First-principles data

We ran r2SCAN on monoclinic ordered Hf$_{0.5}$Ti$_{2.5}$MoGa$_2$ (C2/m, #12) and found that its lowest optical-branch frequency at the BZ center (negative for an imaginary mode) is 82.98 cm⁻¹.
We ran r2SCAN on CaCd2ZnTe4 (R3m) and found that its lowest optical-branch frequency at the BZ center (negative for an imaginary mode) is 13.36 cm⁻¹, its relative permittivity ε$_r$ (electronic contribution, averaged over directions) is 6.556 and its direction-averaged n(0) is 2.561.
We ran CHGNet 0.3.0 (machine-learned potential) on cubic Rb$_2$LuAgCl$_6$ (Fm$\bar{3}$m, #225) and found that its lowest optical-branch frequency at the BZ center (negative for an imaginary mode) is -38.97 cm⁻¹.
We ran r2SCAN on CsCl-type TiRu (-4.5% strain along [111], no Poisson relaxation) and found that its lowest optical-branch frequency at the BZ center (negative for an imaginary mode) is 242.5 cm⁻¹.
When orthorhombic LaTaO$_4$ (Cmc2$_1$, #36) ((100) in-plane biaxial strain of -1.5%) is calculated with PBEsol, the lowest optical-branch frequency at the BZ center (negative for an imaginary mode) is 41.86 cm⁻¹.
We ran PBEsol on Hf3Au2 (I4/mmm) and found that its lowest optical-branch frequency at the BZ center (negative for an imaginary mode) is 82.54 cm⁻¹.
We ran r2SCAN+D4 on rhombohedral ordered Mg$_{0.5}$Cd$_{0.5}$O (R$\bar{3}$m, #166) and found that its lowest optical-branch frequency at the BZ center (negative for an imaginary mode) is 163.5 cm⁻¹, its relative permittivity ε$_r$ (electronic contribution, averaged over directions) is 4.166, its direction-averaged n(0) is 2.041 and its signed birefringence (n$_ε$ − n$_ω$) is 0.035.
We ran PBEsol on orthorhombic ordered Ta$_{0.5}$Nb$_{0.5}$AsO$_5$ (Amm2, #38) (keeping the TaNbV$_2$O$_{10}$ lattice) and found that its lowest optical-branch frequency at the BZ center (negative for an imaginary mode) is 78.38 cm⁻¹, its relative permittivity ε$_r$ (electronic contribution, averaged over directions) is 3.874 and its direction-averaged n(0) is 1.968.
When SeOF2 (P1) (at 3 GPa) is calculated with r2SCAN+D3(BJ), the lowest optical-branch frequency at the BZ center (negative for an imaginary mode) is 133.8 cm⁻¹.
We ran PET-MAD-S 1.6 (machine-learned potential) on Na2Li4PSb (Pmm2) and found that its lowest optical-branch frequency at the BZ center (negative for an imaginary mode) is 90.24 cm⁻¹.
We ran PBEsol on tetragonal TaP (I4$_1$md, #109) ((001) in-plane biaxial strain of +1.6%) and found that its lowest optical-branch frequency at the BZ center (negative for an imaginary mode) is 140.6 cm⁻¹.
We ran HSE06 on tetragonal NbIn$_3$ (I4/mmm, #139) and found that its lowest optical-branch frequency at the BZ center (negative for an imaginary mode) is 89.21 cm⁻¹.
We ran PBEsol on trigonal Hf$_3$NbCN$_3$ (P3m1, #156) and found that its lowest optical-branch frequency at the BZ center (negative for an imaginary mode) is 89.26 cm⁻¹, its phonon-limited basal-plane resistivity at 300 K is 56.57 uOhm cm, its phonon contribution to the c-axis resistivity at 300 K is 23.85 uOhm cm, its e-ph coupling constant is 0.352 and its 300 K electron mean free path is 6.669 nm.
When orthorhombic MgRuO$_4$ (Pnc2, #30) (+1.6% equibiaxial strain in (001), other strain components zero) is calculated with PBEsol, the lowest optical-branch frequency at the BZ center (negative for an imaginary mode) is 158.7 cm⁻¹.
We ran PET-OMat-S (machine-learned potential) on cubic ordered Hf$_{0.25}$Ti$_{0.75}$C (Pm$\bar{3}$m, #221) and found that its lowest optical-branch frequency at the BZ center (negative for an imaginary mode) is 203.8 cm⁻¹.
We ran PBEsol on rhombohedral RbAg$_2$RhF$_6$ (R$\bar{3}$, #148) ((11$\bar{2}$0) in-plane biaxial strain of +1.6%) and found that its lowest optical-branch frequency at the BZ center (negative for an imaginary mode) is 57.77 cm⁻¹, its relative permittivity ε$_r$ (electronic contribution, averaged over directions) is 3.172 and its direction-averaged n(0) is 1.781.